{"formula": "hcp yttrium", "case": "+0.75% [11-20] uniaxial strain", "xc": "r²SCAN", "average lateral strain [%]": -0.188}
{"formula": "MnCdSe2", "sg": "I41/amd", "xc": "HSE06", "calculated bandgap energy [eV]": 0.59}
{"formula": "GaFe2Sb", "sg": "P21", "xc": "SevenNet-0 (machine-learned potential)", "formation energy per atom [eV per atom]": -0.01}
{"formula": "ordered AlP0.5Sb0.5", "sg": "P3m1", "xc": "PET-OMAD-S (machine-learned potential)", "mean atomic volume [Å^3/atom]": 24.5}